Q: What does r2SCAN meta-GGA give for UCoC2 (P4/nmm)?
A: The E_f is -0.17 eV/atom.

Task: estimate the r2SCAN+rVV10 result for V3SbO10 (Pc).
Answer: E_f -2.23 eV/atom

Task: estimate the r2SCAN meta-GGA result for breithauptite (NiSb) (P63/mmc).
Answer: E_f -0.26 eV/atom
When it is measured, the formation enthalpy is -66.2 kJ/mol (NiAs type, 298 K).

Task: estimate the r2SCAN meta-GGA result for CoZn2Al6(103) (I4/mmm) (non-spin-polarized).
Answer: WF 4.35 eV

Q: What does r2SCAN meta-GGA give for TlBa6Zr6TaO21 (R-3)?
A: The magnetization M is 0.00 μB per atom.

Q: What does r2SCAN meta-GGA give for Ni3GaTeSe (P63mc)?
A: The cell volume per atom is 17.6 Å³/atom.

Q: What does DD-RSH-CAM give for Mg5Al6O14 (P-1)?
A: The calculated DD-RSH-CAM minimum direct gap minus fundamental gap is 0.00 eV.

Task: estimate the r2SCAN+rVV10 result for KSiAs (P6_3mc).
Answer: cell volume per atom 25.7 Å³/atom

Q: What does r2SCAN meta-GGA give for the (211) surface of Ta2NbRu3 (Pmma)?
A: The γ_surf is 2.37 J m⁻².

Q: What does r2SCAN meta-GGA give for LaOSe (Cmce) (temperature: 300)?
A: The c-axis phonon thermal conductivity κph at room temperature (Boltzmann transport equation, r²SCAN meta-GGA) is 3.37 W/(m·K).

Task: estimate the r2SCAN meta-GGA result for PbBi2S4(100) (Pnma).
Answer: VBM depth below vacuum 5.38 eV

Q: What does r2SCAN meta-GGA give for the (010) surface of Ra2Pb (Pnma)?
A: The γ_surf is 0.45 J m⁻².

Task: estimate the r2SCAN+rVV10 result for KCu3Se2 (P-3m1).
Answer: E_f -0.46 eV/atom

Task: estimate the phonons alone in r2SCAN, at 300 K result for Zr2AlN MAX phase (spin-orbit: if heavy).
Answer: resistivity due to phonon scattering at room temperature, calculated with the r2SCAN functional and any correction for spin-orbit interaction 24.60 uOhm cm and r2SCAN electron mean free path at room temperature, including any spin-orbit correction 7.0 nm

Q: What does r2SCAN+rVV10 give for Li5Sr3Si4(12-30) (P-6)?
A: The γ_surf is 0.34 J m⁻².

Q: What does DFT (PBEsol) give for Pd8SiS (P-4)?
A: The modulus of rigidity is 42 GPa and the Young's modulus is 117 GPa.